First-principles data

La2O2Se(01-11) with a NbFeSb(110) overlayer was studied in r2SCAN+rVV10, where its work per unit area to separate the interface into two free surfaces equals 1.28 J m-2, its shortest interatomic distance across the interface equals 1.97 Å and its interfacial dipole shift equals 0.837 eV.
Within r2SCAN+rVV10, Fm-3m BaF2(111) on C2/c LuNbO4(010) is found to have a work per unit area to separate the interface into two free surfaces of 0.715 J m-2, a shortest interatomic distance across the interface of 2.14 Å and an interfacial dipole shift of -1.20 eV.
Within r2SCAN+rVV10, AgAlTe2(101) with a MgBe2N2(10-11) overlayer is found to have a work per unit area to separate the interface into two free surfaces of 0.443 J m-2, a shortest interatomic distance across the interface of 1.89 Å and an interfacial dipole shift of -1.31 eV.
Fm-3m LiF(100) on Fm-3m CaF2(111) was studied in r2SCAN+rVV10, where its work per unit area to separate the interface into two free surfaces equals 0.336 J m-2, its shortest interatomic distance across the interface equals 1.95 Å and its interfacial dipole shift equals -0.275 eV.
Within r2SCAN+rVV10, Fm-3m KF(100) on I41/a SrZnF4(001) is found to have a work per unit area to separate the interface into two free surfaces of 0.575 J m-2, a shortest interatomic distance across the interface of 2.50 Å and an interfacial dipole shift of -1.86 eV.
hexagonal MoTe2(0001) with a LaOBr(001) overlayer was studied in r2SCAN+rVV10, where its work per unit area to separate the interface into two free surfaces equals 0.239 J m-2, its shortest interatomic distance across the interface equals 3.84 Å and its interfacial dipole shift equals -0.108 eV.
Within r2SCAN+rVV10, LiBr(100) with a BeO(10-10) overlayer is found to have a work per unit area to separate the interface into two free surfaces of 0.342 J m-2, a shortest interatomic distance across the interface of 2.02 Å and an interfacial dipole shift of -0.563 eV.
rhombohedral LaAlO3(10-11) with a GdAlO3(110) overlayer, coincidence cell 4 was studied in r2SCAN+rVV10, where its work per unit area to separate the interface into two free surfaces equals 4.25 J m-2, its shortest interatomic distance across the interface equals 1.89 Å and its interfacial dipole shift equals 0.593 eV.